Simulation summary

r2SCAN+rVV10 run on full-Heusler Ru2TiGe (110) finished: surface energy per unit area = 2.75 J/m2